When an H atom (neighbours Ga at 1.80 Å (which has 4 O), Zn at 1.80 Å (4 O), Zn at 1.97 Å (4 O); nearest O at 2.39 and 2.40 Å) at interstitial H (charge -1; as H on metal; nearest metals Ga at 1.8 Å, Zn at 1.8 Å, Zn at 2.0 Å, Ga at 2.7 Å and In at 3.5 Å) in non-crystalline InGaZnO₄ formed by cooling at 270 kelvin per picosecond is calculated with LAK on r2SCAN geometries (remark: such values missed their lab check, which had only other elements; a learned potential made the glass; usually not the lowest form at this charge), the ²H C_Q is 0.048 MHz and the η (EFG) is 0.58. When a C atom (in C8H13Pt; bonded to H, 2 C and Pt; one of 4 alike) of the adsorbed product of the step Pt(MeCp)Me3 → Pt(MeCp)Me2* + Me* on (2×2)-O_hcp/Ru(0001) at θ_O = 0.25 (surface coverage 0.99 nm⁻²) is calculated with PBEsol ΔSCF on r2SCAN+rVV10 geometries (remark: its lab check passed, but had no case like this; the product may have lower forms), the C 1s binding energy (referenced to the Fermi level, calibrated to one measured line) is 284.51 eV. We ran r2SCAN+rVV10 on a full inhibitor layer of 3-hexyne (bound by hexyne + H* → C6H11*) on amorphous SiO2 with 4.1 OH per nm² (1.45 nm² cell, 3.4 molecules per nm²) (remark: one patch of a glass that a learned potential made; the slab has a lower form; this layer may not form) and found that its mean carbon-oxygen bond length to the surface is 1.39 Å, its mean Bader (QTAIM) charge of a molecule's largest adsorbed fragment is 0.62 e and its shift in the slab cell's dipole moment on inhibitor coverage, relative to the uninhibited surface (positive end towards vacuum counted as positive) is 0.58 e Å. When the recoil ejection of F from the surface of fluorinated monoclinic HfO₂(1̄11) with 18.3 × 10¹⁴ F atoms/cm² (F bonded to 2 Hf atoms of the slab and 0.78 Å lower than the highest atom, initial velocity along the outward normal, 1.31 nm² supercell, T = 0 K) is calculated with HSE06 on r2SCAN geometries (remark: not checked against measurements), the unrelaxed removal energy of neutral F (all atoms fixed) is 7.00 eV. When yttrium substituting for beryllium in wurtzite beryllia in P6₃mc is calculated with DD-RSH-CAM (remark: an unsure finite-size correction; the host's gap may be too wide; this method missed its lab check), the (3−/5−) level relative to the valence band maximum is 10.92 eV and the (3−/5−) level's depth below the conduction band minimum is 0.76 eV. When a single Co adatom on Si(100)-(2×1), with one H on each dimer atom is calculated with r2SCAN+rVV10 (remark: this method missed its lab check on metal adatoms; it lies within the top layers, so is no ordinary adatom), the ΔE_ads from the free atom (negative = exothermic) is -3.490 eV. When *Rh(CH₂CHCH₂)(CO)₂ + *H → *Rh(CO)₂ + *CH₃CHCH₂ on Rh(211) is calculated with harmonic transition-state theory on RPBE//rev-vdW-DF2 (remark: the saddle is only one stage's, and another may be higher; DFT didn't follow the whole path), the log10 of the forward rate constant in site⁻¹ s⁻¹ at 200 °C and unit coverages is 3.2, the log10 of the forward rate constant in site⁻¹ s⁻¹ at 300 °C and unit coverages is 4.9, the log10 of the forward rate constant in site⁻¹ s⁻¹ at 400 °C and unit coverages is 6.1 and the log10 of the backward rate constant in site⁻¹ s⁻¹ at 300 °C and unit coverages is 3.7. When the reaction C4H11OSi* + H2 → SiMe3(OMe) + H* at a full inhibitor layer of methoxytrimethylsilane (bound by SiMe3(OMe) → SiC4H11O* + ½ H2; 2.6 per nm²) on bare Mo(110) slab (surface cell area 1.54 nm², p = 10 Pa) is calculated with transition-state theory on rev-vdW-DF2//r2SCAN+rVV10 (remark: r2SCAN+rVV10 missed its lab check on layers' densities and losses; a barrierless path may exist; a higher saddle may lie on the way; a lower path may exist; the saddle covers only part of the step), the log10(k_rev/s⁻¹) at 250 °C is 8.8 and the log10 of the reaction probability at 250 °C is -4.4.